Formula & Space group & Functional & Volume [Å³ per atom] \\
\hline
La2GaGe2 & Immm, no. 71 & r²SCAN & 25 \\
MgBe2BP2O8(PO4) & P1 & HSE & 11 \\
ZnIn2Cl4 & P2_1, no. 4 & GGA-PBE & 34 \\
Ba2CoNbO6 & I4/mmm & r²SCAN+U & 13 \\